α-cristobalite SiO2(101) surface with 4.9 single silanol groups/nm², reaction O-AlH2(NMe3)* + H2O → O-AlH(OH)(NMe3)* + H2 (co-reactant's ligand exchange; following O-H* + AlH3(NMe3) → O-AlH2(NMe3)* + H2; the grafted Al is bonded to one O of the surface), 1.63 nm² surface cell / r2SCAN+rVV10 / lower bound on the transition state's imaginary frequency: 546 cm-1
hydroxylated rutile SnO2(110), with 4.7 terminal OH and 4.7 bridging OH per nm², reaction O-SnI3* + H2O → O-SnI2(OH)* + HI (co-reactant's ligand exchange; following O-H* + SnI4 → O-SnI3* + HI; the grafted Sn is bonded to one O and one OH of the surface), 1.29 nm² surface cell / r2SCAN+rVV10 (remark: sensitive to the slab's thickness; the saddle may be that of another motion; so low a frequency is only rough) / lower bound on the transition state's imaginary frequency: 166 cm-1
H-covered Ge(110) with one adatom bound to each topmost Ge, etch step (*Ge)(*GeH)GeF2 → the surface without it + GeF2(g) (GeF2 leaving; once the site has reacted with 1 HF), 1.36 nm² supercell / r2SCAN+rVV10 (remark: so low a frequency is only rough) / lower bound on the transition state's imaginary frequency: 147 cm-1